With r2SCAN meta-GGA, we obtain for Co2ZrAl (Fm-3m) a mean on-site force constant Φii of Co of 135 N/m, a mean on-site force constant Φii of Zr of 234 N/m and a mean on-site force constant Φii of Al of 135 N/m.

With r²SCAN+rVV10, we obtain for CuK2P (Cmcm, no. 63) a mean on-site force constant Φii of K of 32 N/m, a mean on-site force constant Φii of Cu of 93 N/m and a mean on-site force constant Φii of P of 114 N/m.

With r2SCAN meta-GGA, we obtain for CeB2C (R-3m, no. 166) a mean on-site force constant Φii of Ce of 176 N/m, a mean on-site force constant Φii of B of 276 N/m and a mean on-site force constant Φii of C of 370 N/m.

With r²SCAN+U, we obtain for Mn3NdBa4O12 (R-3m, no. 166) a mean on-site force constant Φii of Ba of 69 N/m, a mean on-site force constant Φii of Nd of 208 N/m, a mean on-site force constant Φii of Mn of 398 N/m and a mean on-site force constant Φii of O of 157 N/m.

With r2SCAN meta-GGA, we obtain for Ni3K2S4 (Fddd, no. 70) a mean on-site force constant Φii of K of 24 N/m, a mean on-site force constant Φii of Ni of 187 N/m and a mean on-site force constant Φii of S of 145 N/m.

With r2SCAN meta-GGA, we obtain for TiSr2O3F2 (P4/nmm, no. 129) a mean on-site force constant Φii of Sr of 131 N/m, a mean on-site force constant Φii of Ti of 461 N/m, a mean on-site force constant Φii of O of 200 N/m and a mean on-site force constant Φii of F of 75 N/m.

Calculations on PdBaO2 (Cmcm, no. 63) with r2SCAN meta-GGA yield a mean on-site force constant Φii of Ba of 103 N/m, a mean on-site force constant Φii of Pd of 325 N/m and a mean on-site force constant Φii of O of 166 N/m.

With r2SCAN meta-GGA, we obtain for EuSeO3Cl (Pnma, no. 62) a mean on-site force constant Φii of Eu of 185 N/m, a mean on-site force constant Φii of Se of 523 N/m, a mean on-site force constant Φii of Cl of 47 N/m and a mean on-site force constant Φii of O of 216 N/m.

Calculations on Fe6MnGe6 (P6/mmm, no. 191) with r2SCAN meta-GGA yield a mean on-site force constant Φii of Mn of 36 N/m, a mean on-site force constant Φii of Fe of 169 N/m and a mean on-site force constant Φii of Ge of 130 N/m.

With r2SCAN meta-GGA, we obtain for CuCaP2O7 (P21/c, no. 14) a mean on-site force constant Φii of Ca of 93 N/m, a mean on-site force constant Φii of Cu of 201 N/m, a mean on-site force constant Φii of P of 1009 N/m and a mean on-site force constant Φii of O of 360 N/m.

Calculations on KHg(CN)2Cl·H2O (Pnma, no. 62) with r²SCAN+rVV10 yield a mean on-site force constant Φii of K of 38 N/m, a mean on-site force constant Φii of Hg of 176 N/m, a mean on-site force constant Φii of C of 732 N/m, a mean on-site force constant Φii of O of 569 N/m, a mean on-site force constant Φii of N of 635 N/m and a mean on-site force constant Φii of H of 282 N/m.

Calculations on CdHg2MgSe4 (I-42m, no. 121) with r²SCAN+rVV10 yield a mean on-site force constant Φii of Mg of 96 N/m, a mean on-site force constant Φii of Hg of 68 N/m, a mean on-site force constant Φii of Cd of 88 N/m and a mean on-site force constant Φii of Se of 113 N/m.

With r²SCAN+U, we obtain for Fe4Sr4O11 (Cmmm, no. 65) a mean on-site force constant Φii of Sr of 109 N/m, a mean on-site force constant Φii of Fe of 315 N/m and a mean on-site force constant Φii of O of 156 N/m.

With r2SCAN meta-GGA, we obtain for Ag2SiSe3 (P21/c, no. 14) a mean on-site force constant Φii of Ag of 41 N/m, a mean on-site force constant Φii of Si of 234 N/m and a mean on-site force constant Φii of Se of 126 N/m.

Calculations on RbIO2F2 (Pca21) with r2SCAN meta-GGA yield a mean on-site force constant Φii of Rb of 34 N/m, a mean on-site force constant Φii of I of 644 N/m, a mean on-site force constant Φii of O of 234 N/m and a mean on-site force constant Φii of F of 85 N/m.

Calculations on ZnMg2F6 (P-3m1, no. 164) with r2SCAN meta-GGA yield a mean on-site force constant Φii of Mg of 205 N/m, a mean on-site force constant Φii of Zn of 166 N/m and a mean on-site force constant Φii of F of 122 N/m.